DFT results

DFT (r2SCAN) run on Cs2LiFeO4 (I-4m2, #119) finished: formation enthalpy = -1.63 eV/atom
r2SCAN+rVV10 run on BeAl2SiAs4 (I-42m, #121) finished: formation enthalpy = -0.42 eV/atom
PBE+U run on diiron trioxide (Fe2O3) (Cmc21, #36) finished: formation enthalpy = -1.61 eV/atom [observed: Fe2O3 (trigonal, R-3c): formation enthalpy = -822.2 kJ/mol (293 K)]
r2SCAN+U run on Pb2FeO2(PO4) (Cmcm) finished: formation enthalpy = -1.81 eV/atom
DFT (r2SCAN) run on Mn2RuGe (F-43m) finished: formation enthalpy = -0.22 eV/atom
DFT (r2SCAN) run on Si2As2Te (Imm2, #44) finished: formation enthalpy = -0.04 eV/atom
DFT (r2SCAN) run on Fe2IrTcO8 (Cmm2, #35) finished: formation enthalpy = -1.40 eV/atom
DFT (r2SCAN) run on tetragonal KBiTi2O6 (P4mm) finished: formation enthalpy = -2.62 eV/atom
DFT (r2SCAN) run on SnReCl6 (R3) finished: formation enthalpy = -0.99 eV/atom
DFT (PBEsol) run on FrRbHfF6 (Cm, #8) finished: formation enthalpy = -3.39 eV/atom
DFT (r2SCAN) run on rubidium silicofluoride (Rb2SiF6) (P-3m1, #164) finished: formation enthalpy = -3.41 eV/atom [observed: Rb2SiF6 (Fm-3m): formation enthalpy = -2838 kJ/mol (single crystal, 298 K)]
r2SCAN+U run on NiCr3O6 (R3, #146) finished: formation enthalpy = -2.03 eV/atom
r2SCAN+U run on BaMnFe4O8 (P-62m, #189) finished: formation enthalpy = -1.94 eV/atom
DFT (r2SCAN) run on Tc2MnB3 (Cmcm, #63) finished: formation enthalpy = -0.41 eV/atom
DFT (r2SCAN) run on CsCu2VSe4 (Pma2) finished: formation enthalpy = -0.84 eV/atom
DFT (r2SCAN) run on Rb2KOsO4 (I4/mmm, #139) finished: formation enthalpy = -1.51 eV/atom
DFT (r2SCAN) run on BaPt5Sb3 (Cmcm) finished: formation enthalpy = -0.61 eV/atom
r2SCAN+U run on iron orthovanadate (FeVO4) (Cc, #9) finished: formation enthalpy = -2.02 eV/atom [observed: FeVO4 (P-1): formation enthalpy = -277.72 kcal/mol (298 K)]
r2SCAN+U run on K2CrO3 (C2/c, #15) finished: formation enthalpy = -2.03 eV/atom
DFT (r2SCAN) run on LiSn2As2 (P-3m1, #164) finished: formation enthalpy = -0.22 eV/atom
DFT (r2SCAN) run on KCaP (P-6m2), no spin finished: formation enthalpy = -0.70 eV/atom
DFT (r2SCAN) run on BaZr2O5 (C2/m) finished: formation enthalpy = -3.56 eV/atom
DFT (PBE) run on KMoO3 (Pm-3m, #221) finished: formation enthalpy = -2.03 eV/atom
r2SCAN+rVV10 run on CaSnO2(OH)2 (P21/c, #14) finished: formation enthalpy = -2.01 eV/atom
DFT (r2SCAN) run on Li3Ni4PtGa2 (R-3m, #166) finished: formation enthalpy = -0.36 eV/atom
hybrid DFT (HSE06) run on Ti2O3(SO4) (C2/m, #12) finished: formation enthalpy = -2.38 eV/atom
DFT (r2SCAN) run on Ca2Fe2IrO8 (C2, #5) finished: formation enthalpy = -1.93 eV/atom
r2SCAN+D4 run on (CNCl)3(CO2) (Pmm2) finished: formation enthalpy = -0.10 eV/atom
DFT (r2SCAN) run on Mn3Rh4As (R-3m, #166) finished: formation enthalpy = -0.50 eV/atom
r2SCAN+rVV10 run on Si2H6Te (Fmm2) finished: formation enthalpy = 0.00 eV/atom
r2SCAN+rVV10 run on Cs2Al5F17 (Immm, #71) finished: formation enthalpy = -3.76 eV/atom
r2SCAN+D4 run on P2NBrCl6 (C2/c) finished: formation enthalpy = -0.72 eV/atom